Computed values

| Crystal | Symmetry | System | Theory | Remark | Result |
|---|---|---|---|---|---|
| monoclinic Sn4GeSiC2 | No. 6 | +4.5% uniaxial strain along [100], other dimensions held | SevenNet-l3i5 (machine-learned potential) | - | strain energy Es 10.34 meV per atom; applied uniaxial stress (σ > 0 for tension) 2.897 GPa |
| In4AlP4Sb | R3m | +0.5% uniaxial strain along [0001] | DFT-PBEsol | - | strain energy Es 0.203 meV per atom; applied uniaxial stress (σ > 0 for tension) 0.514 GPa |
| CB4Cl6O | R3m | +3% shear strain between [0001] and [11-20] | rVV10 | - | strain energy Es 0.258 meV per atom; shear stress 0.132 GPa |
| β-Ga2Se3 | Cc | +0.5% uniaxial strain along [010] | SevenNet-0 (machine-learned potential) | - | strain energy Es 0.071 meV per atom; applied uniaxial stress (σ > 0 for tension) 0.173 GPa |
| tetragonal ZrPd5Ga | No. 123 | -2% uniaxial strain along [001] | hybrid DFT (HSE06) | doubtful | strain energy Es 3.018 meV per atom |
| Ni2Ag2In5Bi | P3m1 | +1.5% biaxial strain in the (0001) plane | hybrid DFT (HSE06) | - | strain energy Es 2.747 meV per atom; average in-plane stress (tensile positive) 1.590 GPa |
| β-Al2TiO5 | Cmcm | +1.2% biaxial strain in the (001) plane | rigid-ion Morse (force field) | doubtful: it relaxed to a cell whose proportions differ from the given one's by over 8% | strain energy Es 3.548 meV per atom; average in-plane stress (tensile positive) 4.575 GPa |
| trigonal BaScRhO6 | No. 163 | -1% biaxial strain in the (0001) plane | PET-OMat-S (machine-learned potential) | - | strain energy Es 1.569 meV per atom; average in-plane stress (tensile positive) -1.574 GPa |
| tetragonal Ta3B2 | No. 127 | -3% biaxial strain in the (110) plane | MACE-MPA-0 (machine-learned potential) | - | strain energy Es 45.85 meV per atom; average in-plane stress (tensile positive) -19.86 GPa |
| B2 CoGa | - | +1.2% uniaxial strain along [001] | PET-OMAD-S (machine-learned potential) | - | strain energy Es 0.295 meV per atom; applied uniaxial stress (σ > 0 for tension) 0.547 GPa |
| Na2O | Fd-3m | -2% biaxial strain in the (111) plane | DFT-PBEsol | - | strain energy Es 1.867 meV per atom; average in-plane stress (tensile positive) -0.360 GPa |
| wolframite-type MnMoO4 | - | -0.75% biaxial strain in the (001) plane | MACE-MPA-0 (machine-learned potential) | - | strain energy Es 0.781 meV per atom; average in-plane stress (tensile positive) -1.390 GPa |
| triclinic C6H16B2Cl4N2 | No. 2 | +4.5% biaxial strain in the (001) plane, other dimensions held | rVV10 | - | strain energy Es 3.265 meV per atom; average in-plane stress (tensile positive) 0.969 GPa |
| orthorhombic Ba4Ni | No. 43 | +2% biaxial strain in the (001) plane | PET-OMat-S (machine-learned potential) | - | strain energy Es 5.226 meV per atom; average in-plane stress (tensile positive) 0.424 GPa |
| CrB-type VB | - | -4.5% uniaxial strain along [010] | PET-OMAD-S (machine-learned potential) | - | strain energy Es 34.54 meV per atom; applied uniaxial stress (σ > 0 for tension) -29.38 GPa |
| orthorhombic InAl7N2P6 | No. 25 | +2.4% uniaxial strain along [010] | DFT (r2SCAN) | - | strain energy Es 4.794 meV per atom; applied uniaxial stress (σ > 0 for tension) 3.525 GPa |
| C10F8 | P21/c | +1.6% uniaxial strain along [010] | r²SCAN+D3(BJ) | - | strain energy Es 0.065 meV per atom; applied uniaxial stress (σ > 0 for tension) 0.133 GPa |
| orthorhombic ordered Si0.5Ge0.4Sn0.1 | No. 44 | +2.4% uniaxial strain along [001], other dimensions held | DFT (r2SCAN) | - | strain energy Es 5.259 meV per atom; applied uniaxial stress (σ > 0 for tension) 3.227 GPa |
| cubic Zr3InN | No. 221 | -3% uniaxial strain along [001] | DFT (r2SCAN) | doubtful | strain energy Es -1.829 meV per atom |
| Ba2LaTaO6 | R-3 | -0.75% uniaxial strain along [1-100] | MACE-MPA-0 (machine-learned potential) | - | strain energy Es -0.569 meV per atom; applied uniaxial stress (σ > 0 for tension) 0.038 GPa |
| rhombohedral Li6UO6 | No. 166 | +3% uniaxial strain along [1-100] | DFT (r2SCAN) | - | strain energy Es 3.422 meV per atom; applied uniaxial stress (σ > 0 for tension) 3.310 GPa |
| monoclinic Pb3Te2Br2 | No. 12 | +0.75% biaxial strain in the (001) plane | PET-MAD-S 1.6 (machine-learned potential) | - | strain energy Es 0.598 meV per atom; average in-plane stress (tensile positive) 0.322 GPa |
| trigonal RuTi2O6 | No. 149 | +1.5% biaxial strain in the (0001) plane | PET-OMat-S (machine-learned potential) | - | strain energy Es 4.556 meV per atom; average in-plane stress (tensile positive) 4.596 GPa |
| orthorhombic Pt2Al | No. 62 | -1.2% biaxial strain in the (010) plane | PET-MAD-S 1.6 (machine-learned potential) | - | strain energy Es 3.054 meV per atom; average in-plane stress (tensile positive) -2.850 GPa |
| MgSiO3 post-perovskite | No. 63 | -3% biaxial strain in the (001) plane, other dimensions held | rigid-ion Morse (force field) | - | strain energy Es 28.31 meV per atom; average in-plane stress (tensile positive) -18.92 GPa |
| tetragonal Au3AgIn3Sb2 | No. 119 | -3% biaxial strain in the (110) plane | PET-OMAD-S (machine-learned potential) | - | strain energy Es 7.462 meV per atom; average in-plane stress (tensile positive) -1.775 GPa |
| trigonal CoNi4Al5 | No. 156 | -2.4% biaxial strain in the (0001) plane | EAM (force field) | doubtful: it relaxed to a cell whose proportions differ from the given one's by over 8% | strain energy Es 6.806 meV per atom; average in-plane stress (tensile positive) -3.402 GPa |
| monoclinic Ba2SrTi3O9 | No. 8 | +1.5% shear strain between [001] and [100] | DFT (r2SCAN) | - | strain energy Es 1.043 meV per atom; shear stress 1.749 GPa |
| orthorhombic Ta5Mn | No. 65 | -1.5% biaxial strain in the (001) plane | SevenNet-l3i5 (machine-learned potential) | - | strain energy Es 3.918 meV per atom; average in-plane stress (tensile positive) -2.392 GPa |
| tetragonal CaC4O4 | No. 141 | +1.6% uniaxial strain along [100], other dimensions held | DFT-PBEsol | - | strain energy Es 0.916 meV per atom; applied uniaxial stress (σ > 0 for tension) 1.647 GPa |
| orthorhombic NiAgCuAl | No. 47 | +3% biaxial strain in the (001) plane | DFT (r2SCAN) | doubtful | strain energy Es 13.66 meV per atom |
| HfV2C2 | R-3m | +3% uniaxial strain along [11-20], other dimensions held | PET-OMAD-S (machine-learned potential) | - | strain energy Es 12.48 meV per atom; applied uniaxial stress (σ > 0 for tension) 11.44 GPa |